DFT results

Crystal & Case & Functional & Remark & Result \\
\hline
methylated amorphous SiO2 (a model of SiOCH), with 2.8 Si-CH3 and 1.4 OH per nm² & reaction PhCOOH → C7H5O2* + H* (by O-H scission, opening one of the surface's Si-O bonds; PhCOOH = benzoic acid), 1.45 nm² cell, gas at 10 Pa & transition-state theory on r²SCAN+rVV10 & this method missed its lab check on sticking probabilities; one patch of a glass that a learned potential made; the product can fall back, so it assumes a further step that takes 1 s; the slab may have a lower form; with estimated vibrations & log10 of the site-normalised net rate (s⁻¹) at 150 °C, parallel reactions not considered -15.0; log10 of the site-normalised net rate (s⁻¹) at 250 °C, parallel reactions not considered -15.0; log10 of the site-normalised net rate (s⁻¹) at 350 °C, parallel reactions not considered -14.9; log10 of the site-normalised net rate (s⁻¹) at 450 °C, parallel reactions not considered -14.8 \\
clean Mo(110) surface & reaction MoO2Cl2 → MoO2Cl* + Cl* at a full inhibitor layer of isopropanol (bound by iPrOH → C3H7O* + ½ H2; 3.9 per nm²), less one molecule per cell,, 1.54 nm² cell, gas at 10 Pa & transition-state theory on rev-vdW-DF2//r²SCAN+rVV10 & not checked against measurements; an upper limit; with estimated vibrations & log10 of the site-normalised net rate (s⁻¹) at 250 °C, parallel reactions not considered 4.2; log10 of the site-normalised net rate (s⁻¹) at 400 °C, parallel reactions not considered 4.2; log10 of the site-normalised net rate (s⁻¹) at 550 °C, parallel reactions not considered 4.1 \\
clean Cu(111) surface & reaction MeSO3H → CH3O3S* + H* (by C-H scission; MeSO3H = methanesulfonic acid), 0.88 nm² cell, gas at 10 Pa & transition-state theory on r²SCAN+rVV10 & this method missed its lab check on sticking probabilities; assumes that the H is carried off; with estimated vibrations & log10 of the site-normalised net rate (s⁻¹) at 150 °C, parallel reactions not considered -6.9; log10 of the site-normalised net rate (s⁻¹) at 250 °C, parallel reactions not considered -5.6; log10 of the site-normalised net rate (s⁻¹) at 350 °C, parallel reactions not considered -4.6; log10 of the site-normalised net rate (s⁻¹) at 450 °C, parallel reactions not considered -3.9 \\
bare TiN(100) & reaction [C4H10O3Si]H* + MoO2Cl2 → [C4H10O3Si]MoOCl2(OH)* at a full inhibitor layer of butyltrihydroxysilane (bound by Si(nBu)(OH)3 → SiC4H11O3* + ½ H2; 5.6 per nm²), less one molecule per cell,, 1.78 nm² cell, gas at 10 Pa & transition-state theory on optB88-vdW//r²SCAN+rVV10 & not checked against measurements; from a constrained structure, not a true saddle; the product can fall back, so it assumes a further step that takes 1 s; the rate leaves out the wait in a deeper state, so may be far too fast; the top may be a constrained point on the way into the layer; with estimated vibrations & log10 of the site-normalised net rate (s⁻¹) at 250 °C, parallel reactions not considered -0.6; log10 of the site-normalised net rate (s⁻¹) at 400 °C, parallel reactions not considered -3.7; log10 of the site-normalised net rate (s⁻¹) at 550 °C, parallel reactions not considered -5.5 \\
amorphous Si3N4 with 4.3 NH2 and 4.3 NH per nm² & reaction N-H* + Ru(EtCp)2 → N-Ru(EtCp)* + EtCpH (Ru(EtCp)2 = bis(ethylcyclopentadienyl)ruthenium) at a full inhibitor layer of benzotriazole (bound by benzotriazole + NH2* → C6H4N3* + NH3; 3.4 per nm²), 1.16 nm² cell, gas at 10 Pa & transition-state theory on r²SCAN+rVV10 & not checked against measurements; a structure isn't fully relaxed; from a constrained structure, not a true saddle; its edge-sharing tetrahedra may be unusually reactive; one patch of a glass that a learned potential made; the final products' energy is unknown; the slab has a lower form; with estimated vibrations & log10 of the site-normalised net rate (s⁻¹) at 150 °C, parallel reactions not considered -70.1; log10 of the site-normalised net rate (s⁻¹) at 250 °C, parallel reactions not considered -56.9; log10 of the site-normalised net rate (s⁻¹) at 350 °C, parallel reactions not considered -48.0 \\
a-TiO$_{2}$ slab with 4.1 surface OH per nm² & reaction O-H* + RuCpEt(CO)2 → O-Ru(C5H5)(CO)2* + C2H6 (RuCpEt(CO)2 = dicarbonyl(cyclopentadienyl)(ethyl)ruthenium), 1.46 nm² cell, gas at 10 Pa & transition-state theory on ωB97M-V//r²SCAN+rVV10 & r2SCAN+rVV10 missed its lab check on sticking probabilities; one patch of a glass that a learned potential made & log10 of the site-normalised net rate (s⁻¹) at 150 °C, parallel reactions not considered -2.4; log10 of the site-normalised net rate (s⁻¹) at 250 °C, parallel reactions not considered -2.3; log10 of the site-normalised net rate (s⁻¹) at 350 °C, parallel reactions not considered -2.1; log10 of the site-normalised net rate (s⁻¹) at 450 °C, parallel reactions not considered -2.0 \\
amorphous Al2O3 with 7.2 OH per nm² & reaction [C2H5O]* + Mo(CO)6 → [C2H5O]Mo(CO)5* + CO at a full inhibitor layer of ethanol (bound by EtOH + OH* → C2H5O* + H2O; 5.4 per nm²), less one molecule per cell,, 1.11 nm² cell, gas at 10 Pa & transition-state theory on ωB97M-V//r²SCAN+rVV10 & not checked against measurements; one patch of a glass that a learned potential made; the slab has a lower form; with estimated vibrations & log10 of the site-normalised net rate (s⁻¹) at 150 °C, parallel reactions not considered -12.2; log10 of the site-normalised net rate (s⁻¹) at 250 °C, parallel reactions not considered -9.9; log10 of the site-normalised net rate (s⁻¹) at 350 °C, parallel reactions not considered -8.4 \\
clean W(110) surface & reaction Mo(NtBu)2(NMe2)2 → Mo(NtBu)(NMe2)2* + NtBu* (Mo(NtBu)2(NMe2)2 = bis(tert-butylimido)bis(dimethylamido)molybdenum) at a full inhibitor layer of (dimethylamino)trimethylsilane (bound by SiMe3(NMe2) → SiC5H14N* + ½ H2; 2.0 per nm²), 1.48 nm² cell, gas at 10 Pa & transition-state theory on optB88-vdW//r²SCAN+rVV10 & not checked against measurements; from a constrained structure, not a true saddle; its electronic state is in doubt; the final products' energy is unknown; the inhibitors move aside, over an unknown barrier; with estimated vibrations & log10 of the site-normalised net rate (s⁻¹) at 150 °C, parallel reactions not considered -64.9; log10 of the site-normalised net rate (s⁻¹) at 250 °C, parallel reactions not considered -53.7; log10 of the site-normalised net rate (s⁻¹) at 350 °C, parallel reactions not considered -46.2 \\
clean Ru(0001) surface & reaction [C4H9S]* + Ti(NMe2)4 → NMe2* + [C4H9S]Ti(NMe2)3 (Ti(NMe2)4 = tetrakis(dimethylamido)titanium) at a full inhibitor layer of butanethiol (bound by BuSH → C4H9S* + ½ H2; 5.7 per nm²), 1.57 nm² cell, gas at 10 Pa & transition-state theory on rev-vdW-DF2//r²SCAN+rVV10 & not checked against measurements; a structure isn't fully relaxed; a surface atom is drawn up, over an unknown barrier; an inhibitor lifts off the surface, over an unknown barrier; from a constrained structure, not a true saddle; its electronic state is in doubt; the final products' energy is unknown; with estimated vibrations & log10 of the site-normalised net rate (s⁻¹) at 150 °C, parallel reactions not considered -84.4; log10 of the site-normalised net rate (s⁻¹) at 250 °C, parallel reactions not considered -69.6; log10 of the site-normalised net rate (s⁻¹) at 350 °C, parallel reactions not considered -59.5 \\
hydroxylated ZrO$_{2}$(-111) in the monoclinic phase, with 4.5 bridging OH/nm² & reaction O-H* + Hf(NMe2)4 → O-Hf(NMe2)3* + HNMe2 (Hf(NMe2)4 = tetrakis(dimethylamido)hafnium) at a full inhibitor layer of trimethoxy(propyl)silane (bound by Si(nPr)(OMe)3 + H* → SiC5H13O2* + CH4O; 2.3 per nm²), less one molecule per cell,, 1.33 nm² cell, gas at 10 Pa & transition-state theory on HSE06-D3(BJ)//r²SCAN+rVV10 & not checked against measurements; with estimated vibrations & log10 of the site-normalised net rate (s⁻¹) at 150 °C, parallel reactions not considered 4.1; log10 of the site-normalised net rate (s⁻¹) at 250 °C, parallel reactions not considered 4.1; log10 of the site-normalised net rate (s⁻¹) at 350 °C, parallel reactions not considered 4.0 \\
a-HfO$_{2}$ slab with 6.7 surface OH per nm² & reaction HfCp(OMe)3 → Hf(C5H5)(OMe)2* + OMe* (HfCp(OMe)3 = (cyclopentadienyl)trimethoxohafnium), 1.19 nm² cell, gas at 10 Pa & transition-state theory on optB88-vdW//r²SCAN+rVV10 & r2SCAN+rVV10 missed its lab check on sticking probabilities; a lower path may exist; one patch of a glass that a learned potential made; the product can fall back, so it assumes a further step that takes 1 s; with estimated vibrations & log10 of the site-normalised net rate (s⁻¹) at 150 °C, parallel reactions not considered -3.4; log10 of the site-normalised net rate (s⁻¹) at 250 °C, parallel reactions not considered -2.7; log10 of the site-normalised net rate (s⁻¹) at 350 °C, parallel reactions not considered -2.5; log10 of the site-normalised net rate (s⁻¹) at 450 °C, parallel reactions not considered -4.8 \\
Si(100)-(2×1) with two H per dimer, one on each dimer atom & reaction Si-H* + PH3 → Si-PH2* + H2, 1.18 nm² cell, gas at 10 Pa & transition-state theory on rev-vdW-DF2//r²SCAN+rVV10 & this method missed its lab check on sticking probabilities; with estimated vibrations & log10 of the site-normalised net rate (s⁻¹) at 150 °C, parallel reactions not considered -20.6; log10 of the site-normalised net rate (s⁻¹) at 250 °C, parallel reactions not considered -16.4; log10 of the site-normalised net rate (s⁻¹) at 350 °C, parallel reactions not considered -13.5; log10 of the site-normalised net rate (s⁻¹) at 450 °C, parallel reactions not considered -11.4 \\